Calculated properties

According to DFT-r2SCAN, an O atom (bonded to 1 Ga and 2 Zn; to 1 Ga and 3 Zn without the defect; 2.49 Å from the defect) at an O vacancy (charge +2; the missing O was bonded to 1 Ga and 3 Zn; nearest metals Zn at 2.0 Å, Zn at 2.5 Å, Zn at 2.8 Å, Zn at 2.8 Å and Ga at 3.0 Å) in amorphous indium gallium zinc oxide with an atomic ratio of In:Ga:Zn = 1:3:6 (remark: not checked against measurements; a learned potential made the glass; includes a lasting rearrangement of the glass; without the cell's charged background, about 0.2 eV higher per unit of positive charge; with the core hole its sign may differ) has an initial-state O 1s binding-energy shift (relative to its element's mean in the defect-free film) of 0.06 eV and an initial-state O 1s binding-energy shift (relative to the same atom without the defect) of 0.00 eV. According to harmonic transition-state theory on RPBE//rev-vdW-DF2, CCHCHCHCCHCHC(a) → CHCHCCHCHCHC(a) + C(a) on the platinum (111) surface has a log10 of the forward rate constant in s⁻¹ (200 °C) of -2.6, a log10 of the forward rate constant in s⁻¹ (300 °C) of 0.1, a log10 of the forward rate constant in s⁻¹ (400 °C) of 2.0 and a log10 of the backward rate constant in s⁻¹ (300 °C, per site at unit coverages) of 1.4. At the r2SCAN+rVV10//rev-vdW-DF2 level, splitting of chemisorbed Al(CH2CHCH2)Cl into adsorbed Al(CH2CHCH2) and a chlorine adatom on Al-terminated NiAl(100) (remark: the same calculation in rev-vdW-DF2 missed its lab check) shows an activation barrier from the adsorbed reactant of 0.35 eV. According to r2SCAN+rVV10, a surface Si atom (bonded to O and 2 C, and to N of the adsorbate; 1.5 Å below the adsorbate-free surface's top heavy atom) beside reacted NH (turned into CH4N (with CH3 from the slab, on Si)) on α-cristobalite SiO2(101) slab terminated by 2.4 Me3SiO and 2.4 OH groups per nm² of surface (adsorbate coverage of 0.61 per nm²) (remark: one of several forms of this termination; other products may be lower) has a bond length Si-O of 1.64 Å, a shortest bond length Si-C of 1.85 Å, a longest bond length Si-C of 1.86 Å and a bond length Si-N (to the adsorbate) of 1.75 Å. According to r2SCAN+rVV10, the band of the antisymmetric P-H stretch of PH2 bonded to Ge (one mode per cell) at the reacting site after the step PH3(g) → PH2* + H* (at two bonded surface atoms (bare Ge and bare Ge)) on otherwise H-passivated (110) surface of Ge (1.4 nm² per periodic cell) (remark: not checked against measurements; the product may have lower forms) has an infrared intensity (per cell, field normal to the surface) of 0.2 km/mol. At the harmonic transition-state theory on optB88-vdW//rev-vdW-DF2 level, the bond-breaking step that turns adsorbed CH2CC into adsorbed CHCC plus hydrogen adatom on Al/Ru-terminated RuAl(110) (remark: the same calculation in rev-vdW-DF2 missed its lab check on barriers) shows a log10 of the forward rate constant in s⁻¹ (200 °C) of 8.1, a log10 of the forward rate constant in s⁻¹ (300 °C) of 8.9, a log10 of the forward rate constant in s⁻¹ (400 °C) of 9.5 and a log10 of the backward rate constant in s⁻¹ (300 °C, per site at unit coverages) of 7.2. According to r2SCAN on HSE06 geometries, Ag on Hf's site in HfZrO4 [Pc] (polar orthorhombic phase, Hf and Zr in alternate (001) planes, charge +1, spin 1, about C1 symmetry, nucleus: O with 2 Hf at 2.13 to 2.30 Å, 2 Zr at 2.15 to 2.30 Å and 1 O at 2.35 Å, 2.35 Å from the atom with the most spin) (remark: a lower, rearranged state exists) has a quadrupole coupling eQVzz/h of ¹⁷O of 2.05 MHz and a net spin on the atom (in its Voronoi cell) of 0.143 electrons. At the PBEsol on HSE06 geometries level, the strontium–copper complex (Sr(Hf)–Cu(i)) in m-hafnia (charge 0, spin 1/2, about C1 symmetry, nucleus: Hf with 7 O at 2.04 to 2.24 Å and 1 Cu at 2.55 Å, 2.55 Å from the atom with the most spin) (remark: hardly checked against measurements for such a metal; the isotropic part lacks core polarization) shows an isotropic ¹⁷⁷Hf hyperfine coupling a of -5.85 MHz and an axial ¹⁷⁷Hf hyperfine coupling b (A∥ = a + 2b) of -0.22 MHz. According to HSE06 at r2SCAN's lattice, the nitrogen–nitrogen complex (N(i)–N(i)) in wurtzite gallium nitride (charge state 0, C1 symmetry) has a bond length N-N (the shortest at the defect) of 1.226 Å. At the RPBE level, a single Co atom adsorbed on Al(111) (remark: the same calculation in r2SCAN+rVV10 missed its lab check on barriers; the adatom is metastable, as it's lower once it enters or rearranges the surface; functionals disagree on its spin) shows a barrier for exchange with a surface atom of 0.131 eV. At the HSE06 on r2SCAN geometries level, an O atom (bonded to 3 Ga; 3.14 Å from the defect) at an O vacancy holding two H (charge 0; as two H on metals; the missing O was bonded to 2 In and 2 Ga; nearest metals Ga at 2.2 Å, Ga at 2.2 Å, In at 2.3 Å, In at 2.8 Å and In at 3.4 Å) in amorphous In-Ga-O with In:Ga = 1:1 (remark: such values missed their lab check; a learned potential made the glass) shows a quadrupole coupling C_Q of ¹⁷O of 4.00 MHz. According to HSE06 on r2SCAN geometries, a Zn atom (bonded to 4 O; 3.59 Å from the defect) at an O vacancy (charge +2; the missing O was bonded to 3 Ga; nearest metals Ga at 1.5 Å, Ga at 2.0 Å, Ga at 2.8 Å, Ga at 3.0 Å and Ga at 3.4 Å) in amorphous Ga-Zn oxide (Ga:Zn = 5:1) (remark: such values missed their lab check; a learned potential made the glass; the sign means little, as η is near 1) has a quadrupole coupling C_Q of ⁶⁷Zn of 8.7 MHz. At the r2SCAN-D4//ωB97X-D3(BJ) level, the gas-phase conversion of Hf(OH)F3 to Hf(OH)2F2 via protonolysis by H2O with release of HF (remark: the same calculation in ωB97M-V missed its lab check on transition metals' reaction enthalpies) shows a reaction enthalpy at 298 K of 49.7 kJ/mol. At the DFT-r2SCAN level, an In atom (neighbours O at 2.19, 2.23, 2.23, 2.29 and 2.42 Å; H at 1.78 Å; nearest metal Zn at 2.94 Å; 1.78 Å from the defect) at an O vacancy holding one H (charge -1; as H on metal; the missing O was bonded to 4 In; nearest metals In at 1.7 Å, In at 1.9 Å, In at 2.6 Å, In at 2.6 Å and In at 4.0 Å) in amorphous indium gallium zinc oxide with an atomic ratio of In:Ga:Zn = 10:1:1 (remark: not checked against measurements; a learned potential made the glass; it may ionize in a larger cell; metals trap two of the electrons, and in HSE06 such forms are almost never as stable as charge +1; without the cell's charged background, about 0.2 eV higher per unit of positive charge; with the core hole its sign may differ) shows an initial-state In 1s binding-energy shift (relative to its element's mean in the defect-free film) of 0.18 eV and an initial-state In 1s binding-energy shift (relative to the same atom without the defect) of -0.57 eV. At the DFT-r2SCAN level, a Ga atom (bonded to 4 O; 3.00 Å from the defect) at an O vacancy holding one H (charge +1; as H on metal; the missing O was bonded to 2 In and 1 Ga; nearest metals Ga at 1.9 Å, In at 2.1 Å, In at 2.4 Å, Ga at 3.0 Å and In at 3.1 Å) in amorphous In-Ga oxide (In:Ga = 2:1) (remark: not checked against measurements; a learned potential made the glass; without the cell's charged background, about 0.2 eV higher per unit of positive charge; with the core hole its sign may differ) shows an initial-state Ga 1s binding-energy shift (relative to its element's mean in the defect-free film) of 0.42 eV and an initial-state Ga 1s binding-energy shift (relative to the same atom without the defect) of 0.03 eV. At the DFT-r2SCAN level, Ni on the Si site at the (112)[1-10] symmetric tilt grain boundary in C11b WSi2 (substitutional at the most open Si site, one solute per 0.82 nm²) (remark: not checked against measurements) shows a segregation energy from a substitutional site in bulk WSi2 (negative if bound) of -0.38 eV. At the LAK on r2SCAN geometries level, an O atom (bonded to 3 In; to 4 In without the defect; 2.54 Å from the defect) at an O vacancy (charge +2; the missing O was bonded to 3 In; nearest metals In at 2.2 Å, In at 2.4 Å, In at 2.6 Å, In at 3.0 Å and In at 3.4 Å) in In2O3 with an amorphous structure (remark: such values missed their lab check; a learned potential made the glass) shows a quadrupole coupling C_Q of ¹⁷O of 3.99 MHz. At the BEEF-vdW on rev-vdW-DF2 geometries level, an ordered monolayer of the thiol C12H10S (R-SH → RS* + ½ H2, R = biphenyl-4-yl) on (111) face of bare nickel (2-molecule cell, 4.81 molecules/nm²) (remark: not checked against measurements; uncertain by about 0.2 μB) shows a change in the ferromagnetic slab's spin moment on coating of -0.3 μB per molecule. At the DFT-r2SCAN level, the magnesium–vacancy complex (Mg(Ga)–V(Ga)) in monoclinic gallium(III) oxide (4-fold O-coordinated Ga site (mean distance 1.84 Å) and 4-fold O-coordinated Ga site (mean distance 1.84 Å), total magnetic moment 2 μB for q = +2 and 1 μB for q = +1) (remark: the same atoms are lower as another defect; one charge would lose its carrier to a band) shows a mass-weighted displacement ΔQ between the charge states (+2/+1) of 2.25 amu^½ Å and a largest displacement of an atom between the charge states (+2/+1) of 0.12 Å. At the HSE06 on r2SCAN geometries level, a Zn atom (bonded to 4 O; 3.19 Å from the defect) at an O vacancy (charge +2; the missing O was bonded to 5 Zn; nearest metals Zn at 2.3 Å, Zn at 2.3 Å, Zn at 2.4 Å, Zn at 2.6 Å and Zn at 2.7 Å) in amorphous Ga-Zn-O with Ga:Zn = 1:5 (remark: such values missed their lab check; a learned potential made the glass; includes a lasting rearrangement of the glass) shows a quadrupole coupling C_Q of ⁶⁷Zn of 31.3 MHz. According to binary-encounter-Bethe (BEB) theory on G0W0 levels//ωB97X-D3(BJ), gaseous SiI(OMe)3 (name: iodotrimethoxysilane) (remark: not checked against measurements) has an electron energy at the peak of the ionization cross section of 74 eV. According to DFT-r2SCAN, Ni2Al3 [P-3m1] (D5₁₃, shear plane (10-11), shear direction [-12-10], other five stress components held at zero) (remark: the indices depend on the axes' setting, which may be turned 180° about c from the usual one) has a volume change (at 21% shear strain) of 2.0 %, a volume change (at 24.5% shear strain) of 2.8 %, a volume change (at 28% shear strain) of 3.9 %, a volume change (at 29.8% shear strain) of 4.5 % and a volume change (at 31.5% shear strain) of 5.3 %. At the DFT-r2SCAN level, polar orthorhombic (Pca21) ZrO2 with Ga on 3.12% of the cation sites and V on 3.12% of the cation sites (stress-free, one quasi-random Zr30GaVO64 cell) (remark: not checked against measurements) shows a lattice constant a of 5.310 Å, a lattice constant b of 5.059 Å and a lattice constant c of 5.087 Å. At the DD-PBE0 on HSE06 geometries level, the carbon–magnesium complex (C(Si)–Mg(Si)) in 4H-silicon carbide (4H polytype, charge -1, spin 1/2, on the quasi-cubic site of Si and the quasi-cubic site of Si, about C1 symmetry, nucleus: C with 4 C at 1.57 to 1.67 Å, part of the defect, 1.57 Å from the atom with the most spin) shows an isotropic ¹³C hyperfine coupling a of -18.7 MHz, an axial ¹³C hyperfine coupling b (A∥ = a + 2b) of 1.48 MHz and a net spin on the atom (in its Voronoi cell) of 0.000 electrons.